Relaxed structures from a DFT study of MoF6 adsorbed on Mo(110) precovered with 23.2 B per nm²

They can include metastable forms and reference structures, such as a clean host or a free molecule. Learned potentials proposed many of the starting structures, and made any amorphous part.

A slab (B26F6Mo65, net moment 0.8 μB), relaxed in rev-vdW-DF2 with the first 32 atoms held:
97
Lattice="10.9074 0 0 -3.6358 10.2836 0 0 0 27.5" pbc="T T F"
Mo 0 0 6
Mo 2.727 0 6
Mo 5.454 0 6
Mo 8.181 0 6
Mo -0.909 2.571 6
Mo 1.818 2.571 6
Mo 4.545 2.571 6
Mo 7.272 2.571 6
Mo -1.818 5.142 6
Mo 0.909 5.142 6
Mo 3.636 5.142 6
Mo 6.363 5.142 6
Mo -2.727 7.713 6
Mo 0 7.713 6
Mo 2.727 7.713 6
Mo 5.454 7.713 6
Mo 0.909 1.285 8.226
Mo 3.636 1.285 8.226
Mo 6.363 1.285 8.226
Mo 9.089 1.285 8.226
Mo 0 3.856 8.226
Mo 2.727 3.856 8.226
Mo 5.454 3.856 8.226
Mo 8.181 3.856 8.226
Mo -0.909 6.427 8.226
Mo 1.818 6.427 8.226
Mo 4.545 6.427 8.226
Mo 7.272 6.427 8.226
Mo -1.818 8.998 8.226
Mo 0.909 8.998 8.226
Mo 3.636 8.998 8.226
Mo 6.363 8.998 8.226
Mo 4.556 2.591 10.319
Mo 6.348 5.125 10.319
Mo -2.71 7.731 10.317
Mo -0.921 10.261 10.316
Mo 10.886 0.015 10.527
Mo 1.749 2.594 10.466
Mo 7.283 2.563 10.526
Mo -1.767 5.095 10.468
Mo 3.583 5.179 10.478
Mo 0.063 7.668 10.488
Mo 5.409 7.77 10.467
Mo 1.879 10.251 10.468
Mo 8.185 0.017 10.592
Mo 9.984 2.562 10.593
Mo 0.897 5.126 10.553
Mo 2.737 7.729 10.552
Mo 3.633 1.272 12.28
Mo 7.283 6.435 12.28
Mo 5.295 3.969 12.514
Mo -1.691 8.908 12.496
Mo 1.004 1.181 12.828
Mo 6.252 1.389 12.813
Mo 2.757 3.682 12.781
Mo 8.046 3.926 12.812
Mo -1.032 6.443 12.808
Mo 1.899 6.372 12.847
Mo 4.719 6.457 12.782
Mo 6.492 8.942 12.829
Mo 0.853 9.109 12.808
Mo -0.034 3.831 12.877
Mo 3.649 9.04 12.876
Mo 9.081 1.292 12.958
B 2.701 0.11 14.073
B 4.552 2.451 14.059
B 6.479 5.175 14.059
B 8.068 7.7 14.073
B 6.295 3.262 14.327
B 0.494 7.363 14.283
B -2.666 9.598 14.336
B 4.375 0.703 14.405
B 2.889 1.855 14.398
B 1.54 4.633 14.427
B 3.287 5.386 14.442
B 8.067 5.925 14.405
B 6.486 6.942 14.399
B 3.418 7.291 14.429
B 10.506 0.284 14.532
B 7.658 2.298 14.527
B 1.405 2.843 14.511
B -1.438 4.86 14.521
B 0.219 5.668 14.538
B 5.059 8.011 14.514
B 2.001 8.189 14.539
B 2.211 10.02 14.521
B 7.465 0.482 14.57
B -0.213 2.097 14.573
B 9.306 3.086 14.57
B 5.224 9.785 14.574
F 3.881 4.978 15.661
F 2.246 6.079 17.323
F 5.035 3.895 17.63
F 2.454 3.503 17.72
Mo 3.593 4.986 17.912
F 4.744 6.468 17.995
F 3.38 4.981 19.729
